Calculated properties

r2SCAN meta-GGA run on BaAu2AlGa (space group Pmm2), 1 + 1 superlattice finished: avg. distance from Al to its 4 NNs = 2.646 angstrom
r2SCAN meta-GGA run on La2Au2AlInGa4 (space group Pmm2), 2 + 2 superlattice finished: avg. distance from Al to its 4 NNs = 2.620 angstrom